Simulation summary

- C (Fd-3m), interstitial H, charge 0, D3d symmetry: PBEsol at r²SCAN's lattice average distance between the defect H atom and 2 neighboring C atoms 1.137 Å